| Compound | System | Functional | Remark | ΔE_des of the etch product [eV] |
|---|---|---|---|---|
| fivefold-coordinated site on the α-AlF3 (01-12) surface | reaction Al(OH)* + 2 F* → Al vacancy + AlF2(OH)(g) at a top Al atom (originally bonded to 5 F), A = 1.92 nm² per surface cell | RPBE//r2SCAN+rVV10 | not checked against measurements | 3.52 |
| six-coordinated surface site of ScF3(100) | reaction Sc(NH3)* + 3 F* → Sc vacancy + ScF3(NH3)(g) at a top Sc atom (originally bonded to 6 F), A = 1.62 nm² per surface cell | HSE06-D3(BJ)//r2SCAN+rVV10 | not checked against measurements; a state may be metastable; includes a rearrangement of the surface; the vacancy's form may be peculiar to r2SCAN+rVV10 | 4.88 |
| NiF2(110) facet | reaction Ni(Me2amd)2* → Ni vacancy + Ni(Me2amd)2(g) (Me2amd = N,N'-dimethylacetamidinate) at a top Ni atom (originally bonded to 5 F), A = 1.20 nm² per surface cell | HSE06-D3(BJ)//r2SCAN+rVV10 | not checked against measurements; crowded by its periodic images | 3.99 |
| ZnF2(110) facet | reaction Zn(OiPr)2* → Zn vacancy + Zn(OiPr)2(g) at a top Zn atom (originally bonded to 5 F), A = 1.65 nm² per surface cell | rev-vdW-DF2//r2SCAN+rVV10 | not checked against measurements; a state may be metastable | 3.53 |
| a-SiO2, 1.4 free OH per square nanometre | reaction Si(CH3COO)4* + 4 H* (on O) → Si vacancy holding 4 H + Si(CH3COO)4(g) at a top Si atom (originally bonded to 4 O), A = 1.45 nm² per surface cell | RPBE//r2SCAN+rVV10 | not checked against measurements; a state may be metastable; another Si also takes a fifth neighbour, which the equation doesn't show; one patch of a glass that a learned potential made; the site is in a strained three-membered ring; the surface is metastable, as it has a lower form | 0.66 |
| clean hexagonal La2O3(0001) surface | reaction LaCl3(NH3)* + 3 H* (on O) → La vacancy holding 3 H + LaCl3(NH3)(g) at a top La atom (originally bonded to 6 O), A = 1.20 nm² per surface cell | r2SCAN+rVV10 | not checked against measurements; a state may be metastable; the last uptake includes an O atom's return to its site | 4.77 |
| BaF2(111) facet | reaction Ba(TMEDA)* + 2 F* → Ba vacancy + BaF2(TMEDA)(g) (TMEDA = tetramethylethylenediamine) at a top Ba atom (originally bonded to 7 F), A = 1.48 nm² per surface cell | r2SCAN+rVV10 | not checked against measurements | 5.68 |
| β-ZrF4(100) with one ZrF4 adunit | reaction Zr(acnac)* + 3 F* → ZrF3(acnac)(g) (acnac = 4-iminopent-2-en-2-olate) at the added Zr atom (originally bonded to 6 F), A = 1.54 nm² per surface cell | HSE06-D3(BJ)//r2SCAN+rVV10 | not checked against measurements | 2.28 |